Calculations on N₂H₄* → NH₂NH* + H* on Mo(321) precovered with 3.0 (CH₃)₃CN/nm² (1.67 nm² cell) with r2SCAN+rVV10//rev-vdW-DF2 (remark: the same calculation in rev-vdW-DF2 missed its lab check on clean surfaces' barriers; the layer has a lower arrangement that the search missed; the search may have missed a lower arrangement of the layer; the clean surface's cell may differ in width) yield an energy of the transition state less that on the clean surface, both relative to the gas of 0.22 eV.

With r2SCAN+rVV10//rev-vdW-DF2, we obtain for the reaction Ir(acac)3* → Ir(acac)2* + acac* on Ir(111) precovered with 7.4 Si per nm² (1.61 nm² cell, acac: acetylacetonate) (remark: the same calculation in rev-vdW-DF2 missed its lab check on clean surfaces' barriers; the clean surface was searched harder than the layer; DFT didn't follow the whole path; the clean surface's value is doubtful) an energy of the transition state less that on the clean surface, both relative to the gas of 0.25 eV.

Calculations on the reaction Ru(EtCp)2* → Ru(EtCp)* + (EtCp)* on Ru(0001) precovered with 3.8 CO per nm² (1.59 nm² cell) with optB88-vdW//rev-vdW-DF2 (remark: the same calculation in rev-vdW-DF2 missed its lab check on clean surfaces' barriers; the clean surface's value is doubtful; the saddle is mainly another motion than the bond's breaking) yield an energy of the transition state less that on the clean surface, both relative to the gas of -0.74 eV.

Calculations on SiH₂I₂(ads) → SiH₂I(ads) + I(ads) on Mo₃Si(110) (Si termination, Cl precoverage 8.9 nm⁻²) (1.35 nm² cell) with r2SCAN+rVV10//rev-vdW-DF2 (remark: the same calculation in rev-vdW-DF2 missed its lab check on clean surfaces' barriers; the layer rearranges into a higher form than its reference, and a lower one may exist; it binds differently on the clean surface) yield an energy of the transition state less that on the clean surface, both relative to the gas of 4.59 eV.

Calculations on the reaction Rh(EtCp)(cod)* → Rh(cod)* + (EtCp)* on Rh(211) precovered with 7.9 NH per nm² (1.78 nm² cell, cod: 1,5-cyclooctadiene) with r2SCAN+rVV10//rev-vdW-DF2 (remark: the same calculation in rev-vdW-DF2 missed its lab check on clean surfaces' barriers; the clean surface was searched harder than the layer; only an estimate, as no saddle converged; the slab's lower magnetic state isn't used; it binds differently on the clean surface) yield an energy of the transition state less that on the clean surface, both relative to the gas of 2.98 eV.

Calculations on MoBr₄* → MoBr₃* + Br* on Cl-precovered, Si-terminated tetragonal MoSi₂(112) (8.1 Cl/nm²) (1.24 nm² cell) with r2SCAN+rVV10//rev-vdW-DF2 (remark: the same calculation in rev-vdW-DF2 missed its lab check on clean surfaces' barriers; the layer has a lower arrangement that the search missed; the saddle has no imaginary mode on a rigid slab; the surface itself rearranges; the layer rearranges into a higher form than its reference, and a lower one may exist; may include a further rebuilding of the surface; it binds differently on the clean surface) yield an energy of the transition state less that on the clean surface, both relative to the gas of 4.07 eV.

With RPBE//rev-vdW-DF2, we obtain for the elementary step SiH₃CH₃* → CH₃* + SiH₃* on CoSi(100) (Co/Si termination) precovered with 3.4 CO per nm² (1.17 nm² cell) (remark: the clean surface was searched harder than the layer; the clean surface's value is doubtful) an energy of the transition state less that on the clean surface, both relative to the gas of 0.04 eV.

With rev-vdW-DF2, we obtain for the elementary step Si₃H₈* → SiH₃SiH₂SiH₂* + H* on the Cl-precovered (6.3 per nm²) Si-terminated PtSi(011) surface, axes b < a < c (1.58 nm² cell) (remark: this method missed its lab check on clean surfaces' barriers; the surface itself rearranges; it binds differently on the clean surface) an energy of the transition state less that on the clean surface, both relative to the gas of 0.67 eV.

With r2SCAN+rVV10//rev-vdW-DF2, we obtain for Al(C₂H₅)₃* → Al(C₂H₅)₂* + C₂H₅* on iPr-amd-precovered (1.2 nm⁻²) Al/Ni-terminated NiAl(110) (1.64 nm² cell, iPr-amd: N,N'-diisopropylacetamidinate) (remark: the same calculation in rev-vdW-DF2 missed its lab check on clean surfaces' barriers; an earlier saddle may be higher; the clean surface's cell may differ in width) an energy of the transition state less that on the clean surface, both relative to the gas of 0.49 eV.

Calculations on the reaction AlH3(N(CH3)3)* → AlH2(N(CH3)3)* + H* on Al-terminated θ-CuAl2(001) precovered with 2.2 hfac per nm² (1.83 nm² cell, hfac: hexafluoroacetylacetonate) with rev-vdW-DF2 (remark: this method missed its lab check on clean surfaces' barriers; the layer has a lower arrangement that the search missed; counts from the reactant's rearranged layer; the top may be too high, as its layer is in a higher form than the reactant's; the search may have missed a lower arrangement of the layer; the clean surface's cell may differ in width) yield an energy of the transition state less that on the clean surface, both relative to the gas of -0.39 eV.

Calculations on Ni(CH₂CHCH₂)₂* → Ni(CH₂CHCH₂)(CH₂CCH₂)* + H* on the Ni-terminated (100) surface of δ-Ni₂Si (b < a < c setting) with 2.9 CH₂CHCH₂/nm² preadsorbed (1.05 nm² cell) with r2SCAN+rVV10//rev-vdW-DF2 (remark: the same calculation in rev-vdW-DF2 missed its lab check on clean surfaces' barriers; the layer rearranges into a higher form than its reference, and a lower one may exist; it binds differently on the clean surface) yield an energy of the transition state less that on the clean surface, both relative to the gas of 2.47 eV.

With rev-vdW-DF2, we obtain for the dissociation of SiH₂Cl₂* into SiH₂Cl* and Cl* on the Si-terminated C54 TiSi₂(111) surface precovered with 5.9 I atoms/nm² (1.36 nm² cell) (remark: this method missed its lab check on clean surfaces' barriers; the layer has a lower arrangement that the search missed; the surface itself rearranges; counts from the reactant's rearranged layer; the saddle is mainly another motion than the bond's breaking; it binds differently on the clean surface; the clean surface's value is doubtful) an energy of the transition state less that on the clean surface, both relative to the gas of 1.19 eV.